Formula; Symmetry; Case; Functional; Remark; Result
TmCd3; No. 63; -; r²SCAN; 4f moments left out; net spin moment 0.00 Bohr magnetons per atom
LaRu3B2; P6/mmm; compare: mixture; PBE against the same mixture; -; E(compound) − E(competing-phase mixture) in DFT-PBE 30 meV per atom